Calculated properties

| formula | symmetry | case | functional | result |
|---|---|---|---|---|
| Nb6MnRh | Pm-3 | Au substituting for Rh, 1 in 4 | r2SCAN+SOC | average DOS within approximately ±0.4 eV of the Fermi level 0.849 states/eV per atom |
| η2-AlCu | - | - | PBEsol+D3(BJ) | average DOS within approximately ±0.4 eV of the Fermi level 0.208 states/eV per atom |
| Zr7SnNb2C4N6 | Cm | middle pair | SG4 | average DOS within approximately ±0.4 eV of the Fermi level 0.277 states/eV per atom |
| Co₂B | I4/mcm, tetragonal | Na dopant on a Co site, 1 in 16 | PBEsol | average DOS within approximately ±0.4 eV of the Fermi level 0.987 states/eV per atom; spin polarisation near the Fermi level -43.51 %; total magnetization of the cell 12.73 μB; maximum atom-resolved spin moment 1.219 μB |